Simulation summary

| compound | method | remark | result |
|---|---|---|---|
| isolated cobalt adatom on Ru(0001) at full hydrogen coverage of the fcc hollows | rev-vdW-DF2 | the same calculation in r2SCAN+rVV10 missed its lab check on barriers | surface migration energy by the hopping mechanism, easiest direction 0.382 eV |
| single Mo adatom on the Cu(100) surface alloy with 25 at.% Ta in the outermost layer | RPBE | not checked against measurements; the adatom is metastable, as it's lower once it enters or rearranges the surface; it may sink or react before it hops; the adatom is partly embedded, or the surface buckles under it; the added element's arrangement is assumed | surface migration energy by the hopping mechanism, easiest direction 1.178 eV; exchange diffusion barrier with a surface atom 0.181 eV |